Simulation summary

## Rh6AgCu (No. 12)
hybrid DFT (HSE06) results
electronic DOS in a window of about ±0.2 eV centered on the Fermi energy: 0.719 states/eV per atom

## Nb2Sn (No. 194)
MACE-MPA-0 (machine-learned potential) results
polycrystalline shear modulus in the Voigt-Reuss-Hill approximation: 50.88 GPa
VRH-averaged elastic modulus E: 138.7 GPa
elastic stiffness constant C11: 262.3 GPa
elastic stiffness constant C12: 158.5 GPa
elastic stiffness constant C13: 70.36 GPa
elastic stiffness constant C33: 391.9 GPa

## MnZn4Cd2 (No. 139)
MACE-MPA-0 (machine-learned potential) results
remark: not the ground state
E_f: 0.1 eV/atom

## C4F6 (No. 166), at a pressure of 6 GPa
HSE06+BSE results
binding energy E_bind of the lowest momentum-direct exciton: 4.198 eV
photon energy of the first optically allowed exciton resonance: 6.178 eV
refractive index n at 589 nm with electron-hole interaction: 1.579

## Mn4C3O (R-3m)
DFT (PBEsol) results
E_f: -0.2 eV/atom

## NaMnSi2O6 clinopyroxene, AFM, alternating (001) planes
DFT (r2SCAN) results
magnetic moment per atom: 0.0 Bohr magnetons per atom

## NbSi2O6 (P-31m), +1.5% uniaxial strain along [0001]
DFT (r2SCAN) results
electronic DOS in a window of about ±0.2 eV centered on the Fermi energy: 0.659 states/eV per atom
ΔE vs. the undeformed cell: 2.088 meV per atom
applied uniaxial stress (σ > 0 for tension): 4.944 GPa

## carbon diselenide (CSe2) (No. 62)
r2SCAN+D3(BJ) results
remark: doubtful
unit-cell parameter a: 8.696 Å

## Ba2Ru4As3P (No. 38)
N12 results
E_f: -0.8 eV/atom

## Cd5Zn3S7Te (No. 8)
DFT (r2SCAN) results
E_f: -0.8 eV/atom

## tetragonal chromium monoboride, at a pressure of 15 GPa
DFT (r2SCAN) results
unit-cell parameter a: 2.861 Å
c: 15.40 Å
density: 6.618 g/cm3
mean nearest-neighbour distance: 1.933 Å
minimum distance from Cr to its nearest neighbors: 2.116 Å
longest Cr bond length in the first coordination shell: 2.221 Å
experiment: CrB (MoB type (low-temperature modification), I41/amd) at ambient pressure: a = 2.94, c = 15.72 Å; CrB (tetragonal, I41/amd) at ambient pressure: density = 6200 kg/m³

## Sn3CdS4 (No. 221), biaxially strained by -0.8% in the (001) plane
DFT (PBEsol) results
electronic DOS in a window of about ±0.2 eV centered on the Fermi energy: 0.161 states/eV per atom
ΔE vs. the undeformed cell: 1.951 meV per atom
average in-plane stress (σxx + σyy)/2 (tensile > 0): -1.311 GPa

## K2NbCl2Br4 (No. 12), at a pressure of 0.5 GPa
DFT (PBEsol) results
mean atomic volume: 28 Å^3/atom

## orthorhombic beryllium silicon nitride, biaxially strained by -1% in the (010) plane
TASK results
harmonic mean of the directional hole effective masses: 0.854 m_e

## Cu2CdGeTe4 (No. 82), -4.5% biaxial strain in (001), no Poisson relaxation
DFT (r2SCAN) results
mean nearest-neighbour distance: 2.533 Å
minimum distance from Te to its nearest neighbors: 2.489 Å
longest Te bond length in the first coordination shell: 2.728 Å

## Cu2ZnSnSeTe3 (Ama2)
hybrid DFT (HSE06) results
remark: doubtful
calculated Eg: 0.4 eV